(10$\bar{1}$0)-oriented Pd$_{6}$Ge$_{2}$S surface (P$\bar{6}$2m), 6.0 Å thick film by HSE12s → E$_{vac}$ − E$_{F}$ 4.75 eV
SrAuIn (Pnma), (100) surface, 11.5 Å film by r2SCAN meta-GGA → E$_{vac}$ − E$_{F}$ 3.80 eV
kesterite-type CZTSe by r2SCANh → calculated HOMO-LUMO energy gap ΔE$_{HL}$ 0.641 eV
SrAsH (R3m), neutral As vacancy defect (Vac$_{\mathrm{As}}$), 36-atom supercell by HSE06 hybrid DFT → calculated largest spacing between adjacent energy levels near the Fermi level 1.464 eV, calculated HOMO-LUMO energy gap ΔE$_{HL}$ 0.000 eV
Y$_{2}$Te$_{3}$ (yttrium(III) telluride) (Fddd), Sc-for-Y substitution (Sc$_{\mathrm{Y}}$) (site 1 of 2), 1 in every 16 substituted by HSE06 hybrid DFT → calculated largest spacing between adjacent energy levels near the Fermi level 1.251 eV, calculated HOMO-LUMO energy gap ΔE$_{HL}$ 1.251 eV
LaAuIn$_{5}$ (P4/mmm), Cd-for-In substitution (Cd$_{\mathrm{In}}$) (12-fold site), 1 in every 20 substituted by HSE06 hybrid DFT → density of states within about 0.4 eV of the Fermi energy 0.362 states/eV per atom
W2Mo2S5Te3 (P3m1), Bi substituting for Te (site 3 of 3), 1 in 9 by r2SCAN+D3(BJ) → lattice parameter a 3.293 angstrom, cell length c 26.19 angstrom, ⟨d$_{NN}$⟩ (dopant site, 3-fold coordination) 2.914 angstrom, volumetric strain based on volume per atom 0.078 %
Ta4AuSiC2 (P-6m2), Cd substituting for Au, 1 in 4 by MACE-MPA-0 (machine-learned potential) → substitution energy E$_{sub}$ 0.47 eV
Pd$_{5}$PtB$_{4}$ (C2) by r2SCAN meta-GGA → crystal density 10.60 g/cm3, ⟨d$_{NN}$⟩ 2.140 angstrom, lattice parameter a 9.157 angstrom, b-axis lattice constant 5.727 angstrom, cell length c 5.373 angstrom, conventional unit-cell parameter β 121.0 deg
(010)-oriented Pb$_{3}$CdSeTe$_{3}$ surface (Amm2), 8.8 Å thick film by HISS → calculated minimum direct band gap 1.758 eV
C$_{3}$NH$_{5}$Br, I-for-Br substitution (I$_{\mathrm{Br}}$) in a sheet, 25% I substitution by GGA-PBEsol (remark: doubtful: the cell isn't fully relaxed) → calculated largest spacing between adjacent energy levels near the Fermi level 3.525 eV, calculated HOMO-LUMO energy gap ΔE$_{HL}$ 3.525 eV
Pd2Pt6Si (Immm) by SOGGA → density of states within about 0.4 eV of the Fermi energy 0.934 states/eV per atom